Simulation summary

(010) β-Ga2O3 hydroxylated to 5.8 bridging and 5.8 terminal OH/nm², surface O atom (bonded to 2 Ga, and to Ga of the adsorbate; 1.7 Å below the adsorbate-free surface's top heavy atom; one of 2 alike) beside the adsorbed product of the step O-H* + O-GaMe2* → (O)2GaMe* + CH4 (earlier: GaMe3 binds at O-H and loses Me as CH4), adsorbate coverage of 0.73 per nm² by r²SCAN+rVV10 (remark: the product may have lower forms) -> smallest bond length d(O–Ga) 1.86 Å, length of the longest oxygen–gallium bond 1.91 Å, O–Ga bond length to the adsorbate 1.97 Å